crystal	space group	system	functional	result
laitakarite (Bi4Se3)	R-3m	Te substituting for Se (3-fold site), 1 in 12	SCAN+rVV10	substitution energy 0.25 eV
Ba2 Ge3 Mg6	P-62m, hexagonal	-	HSE06	theoretical band gap 0.00 eV
I1 La1 Ni1 O6	P312, trigonal	(11-20)-oriented surface, 5.2 Å film	HSE06	mean distance to the nearest neighbour 1.891 Å; distance between the film's outermost nuclei 4.215 Å; shortest distance between two atoms 1.787 Å
Al1 Nb14 Ti1	P4/mmm, tetragonal	Ti(Nb)⁰ center (site 2 of 5), 32-atom cell	HSE06	density of states within about 0.4 eV of the Fermi level 1.005 states/eV per atom
Pd4 Sn1 Y2	R-3m, rhombohedral	(10-11)-oriented surface, 3.9 Å film	TM	theoretical band gap 0.00 eV
La3Rh2Pt7	C2/m	neutral Xe interstitial, 36-atom cell, from the pure elements	PET-OMat-S (machine-learned potential)	defect formation energy 6.72 eV
Y5Sc3P8	R-3m	-	PBEsol	bulk modulus 96 GPa
I4 K1 Rb2 Tl1	P2/m, monoclinic	V(I)⁰ center (next to 1 K, 3 Rb and 2 Tl), 32-atom cell	SOGGA	theoretical widest gap near the Fermi level 2.472 eV; theoretical gap between filled and empty levels 0.464 eV